Simulation summary

Crystal & Symmetry & Case & Functional & Remark & Result \\
\hline
VWTaC3 & P3m1, No. 156 & titanium replacing vanadium (Ti_V), 1/4 substitution & DFT-r2SCAN & - & density of states within about 0.4 eV of the Fermi level 0.422 states/eV per atom \\
Ti2Rh5Si & Pbam, No. 55 & neutral rhodium-on-silicon antisite defect (Rh_Si), 32-atom host supercell & DFT-r2SCAN & - & density of states within about 0.4 eV of the Fermi level 0.522 states/eV per atom \\
KV5S8 & C2/m, No. 12 & neutral vanadium vacancy (Vac_V) (site 3 of 3), 28-atom host supercell & DFT-PBEsol & - & density of states within about 0.4 eV of the Fermi level 0.578 states/eV per atom; net spin moment of the cell 0.000 μB; largest spin moment on one atom 0.000 μB \\
IrRh2Ni5 & I4/mmm & neutral Ir-on-Ni antisite (next to 2 Ir, 6 Ni and 4 Rh), 32-atom cell & DFT-r2SCAN & - & density of states within about 0.4 eV of the Fermi level 1.165 states/eV per atom; spin polarisation near the Fermi level -39.39 %; net spin moment of the cell 23.71 μB; largest spin moment on one atom 0.992 μB \\
PdAl4Si & I41/amd, No. 141 & - & DFT-HSE06 & - & density of states within about 0.4 eV of the Fermi level 0.216 states/eV per atom \\
ZrAuGe2 & P4/mmm & neutral Ge-on-Au antisite, 32-atom cell & DFT-r2SCAN & - & density of states within about 0.4 eV of the Fermi level 0.431 states/eV per atom \\
Sr2IrAuC & P4/mmm, No. 123 & potassium replacing strontium (K_Sr), 1/12 substitution & HSE12s & - & density of states within about 0.4 eV of the Fermi level 0.268 states/eV per atom \\
HfTi6SiC4 & P-6m2, No. 187 & silver replacing titanium (Ag_Ti) (site 2 of 3), 1/24 substitution & HSEsol & - & density of states within about 0.4 eV of the Fermi level 0.310 states/eV per atom \\
NiHfP2 & P4/nmm & - & DFT-HSE06 & doubtful: the average over energy may be far from the value at the Fermi level itself, and can even change the other way & density of states within about 0.4 eV of the Fermi level 0.260 states/eV per atom \\
TaSi4C5 & P3m1, No. 156 & antimony replacing tantalum (Sb_Ta), 1/4 substitution & optB88-vdW & - & density of states within about 0.4 eV of the Fermi level 0.206 states/eV per atom \\
Zr5Ge3 & P63/mcm & Ta substituting for Zr (15-fold site), 5% Ta & r2SCAN+SOC & - & density of states within about 0.4 eV of the Fermi level 0.530 states/eV per atom \\
In3Sn3Se8 & R-3m, No. 166 & neutral helium at an interstitial site (He_i), 28-atom host supercell & OFR2 & - & density of states within about 0.4 eV of the Fermi level 0.378 states/eV per atom \\
Mn2Rh6B & Fm-3m & - & DFT-HSE06 & - & density of states within about 0.4 eV of the Fermi level 0.583 states/eV per atom; spin polarisation near the Fermi level -0.64 %; largest spin moment on one atom 4.405 μB \\
Rh2AgSe4 & I41/amd & neutral Rh interstitial, 28-atom cell & SCAN+rVV10 & - & density of states within about 0.4 eV of the Fermi level 0.356 states/eV per atom \\
PdNi3Se6 & R3, No. 146 & neutral palladium-on-nickel antisite defect (Pd_Ni) (site 3 of 3), 30-atom host supercell & DFT-r2SCAN & - & density of states within about 0.4 eV of the Fermi level 0.542 states/eV per atom \\
Ba2Mg3AlGe4 & P-4m2, No. 115 & neutral barium self-interstitial (Ba_i), 30-atom host supercell & DFT-HSE06 & - & density of states within about 0.4 eV of the Fermi level 0.162 states/eV per atom \\
La2Pt3NiSi4 & C222, No. 21 & arsenic replacing silicon (As_Si) (site 2 of 3), 1/12 substitution & BEEF-vdW & - & density of states within about 0.4 eV of the Fermi level 0.554 states/eV per atom \\
SnGeSi4 & P3m1, No. 156 & neutral silicon-on-tin antisite defect (Si_Sn) (next to 3 Ge and 1 Si), 36-atom host supercell & DFT (LDA) & - & density of states within about 0.4 eV of the Fermi level 0.073 states/eV per atom \\
CaRh2Ge2 & I4/mmm, No. 139 & neutral germanium vacancy (V_Ge), 25-atom host supercell & HISS & - & density of states within about 0.4 eV of the Fermi level 0.310 states/eV per atom \\
Y5Co2Pt & Fmmm & - & BLYP & - & density of states within about 0.4 eV of the Fermi level 0.934 states/eV per atom \\
CuGaAl & P4/nmm & neutral Cu-on-Al antisite, 24-atom cell & r2SCAN+SOC & - & density of states within about 0.4 eV of the Fermi level 0.291 states/eV per atom \\
Sr3InO & Pmma, No. 51 & neutral oxygen vacancy (V_O), 30-atom host supercell & DFT-PBEsol & - & density of states within about 0.4 eV of the Fermi level 0.649 states/eV per atom \\
EuIrAl4Si2 & P4/mmm, No. 123 & manganese replacing iridium (Mn_Ir), 1/4 substitution & DFT-HSE06 & doubtful: the result may owe much to the strain of another method's geometry & density of states within about 0.4 eV of the Fermi level 0.208 states/eV per atom; spin polarisation near the Fermi level -4.04 %; net spin moment of the cell 30 μB \\
TaRh2 & P63/mmc & neutral Rh vacancy (14-fold site), 36-atom cell & DFT-HSE06 & - & density of states within about 0.4 eV of the Fermi level 0.485 states/eV per atom \\
L12 TiRh3 & - & yttrium replacing titanium (Y_Ti), 25% Y substitution & BEEF-vdW & - & density of states within about 0.4 eV of the Fermi level 0.982 states/eV per atom \\
LaAuGa2Al4 & P4/mmm, No. 123 & mercury replacing gold (Hg_Au), 25% Hg substitution & HSEsol & - & density of states within about 0.4 eV of the Fermi level 0.215 states/eV per atom \\
CaNi4Au8 & C2/m, No. 12 & - & BEEF-vdW & - & density of states within about 0.4 eV of the Fermi level 0.744 states/eV per atom \\
L12 TiCo3 & Pm-3m, No. 221 & palladium replacing cobalt (Pd_Co), 1/24 substitution & DFT-r2SCAN & doubtful & density of states within about 0.4 eV of the Fermi level 0.706 states/eV per atom; spin polarisation near the Fermi level -88.96 %; net spin moment of the cell 21.13 μB; largest spin moment on one atom 1.430 μB \\
TaNi & P4/nmm, No. 129 & - & DFT-PBEsol & - & density of states within about 0.4 eV of the Fermi level 0.550 states/eV per atom \\
CaAu4Ag2 & I4/mmm, No. 139 & neutral gold vacancy (V_Au), 28-atom host supercell & DFT-PBEsol & - & density of states within about 0.4 eV of the Fermi level 0.326 states/eV per atom \\
CrPt2Al & P4/mmm, No. 123 & neutral aluminum-on-chromium antisite defect (Al_Cr), 32-atom host supercell & DFT (LDA) & - & density of states within about 0.4 eV of the Fermi level 0.602 states/eV per atom; spin polarisation near the Fermi level 40.17 %; net spin moment of the cell 25.28 μB; largest spin moment on one atom 3.108 μB \\
ordered Mg3Ga0.5Al0.5 & P4/mmm, No. 123 & lead replacing aluminum (Pb_Al), 1/4 substitution & DFT-r2SCAN & - & density of states within about 0.4 eV of the Fermi level 0.379 states/eV per atom \\